Crystal & Case & Theory & Result \\
\hline
bimolecular gas-phase exchange NiHCl + BH$_3$ → NiH$_2$ + BH$_2$Cl & - & ωB97X-D3(BJ) & d(Ni-Cl) for the reacting bond of reactant 1 2.12 Å; Mayer bond order (MBO) of the reactive Ni–Cl bond in the first reactant 0.98; atomic charge of Ni in the first reactant from Hirshfeld population analysis 0.42 e; R_B–H (reacting bond in reactant 2) 1.20 Å; Mayer bond order of the reacting B-H bond in the second reactant 0.98; Hirshfeld charge of the boron atom in the second reactant 0.18 e \\
the transition state of the gas-phase protolysis NiCl2 + CH3C(O)OH → Ni(CH3C(O)O)Cl + HCl & triplet path & ωB97X-D3(BJ) & breaking Ni–Cl bond length 2.36 Å; bond order (Mayer) of the Ni–Cl bond undergoing cleavage 0.50; breaking H–O bond length 1.35 Å; bond order (Mayer) of the H–O bond undergoing cleavage 0.27; distance between the Ni and O atoms of the bond being made 2.01 Å; Mayer bond order of the forming Ni-O bond 0.76 \\
intermediate species in the vapor-phase ligand exchange of Ni(C$_2$H$_5$)Cl with Zn(C$_2$H$_5$)$_2$ producing Ni(C$_2$H$_5$)$_2$ and Zn(C$_2$H$_5$)Cl & singlet, with both the old and the new bonds & ωB97X-D3(BJ) & length of the Ni–Cl bond that is cleaved in the reaction 2.26 Å; MBO(Ni–Cl) for the bond broken during the reaction 0.51; length of the Zn–C bond that is cleaved in the reaction 2.27 Å; MBO(Zn–C) for the bond broken during the reaction 0.36; Ni-C internuclear distance for the bond formed in going from reactants to products 1.97 Å; MBO of the Ni–C bond that forms in the reaction 0.67 \\